[HSE06] BeHgSi2As4 in I-4: energy of formation = -0.14 eV/atom
[HSE06] Ag2HgSiO4 in Fmm2: energy of formation = -1.13 eV/atom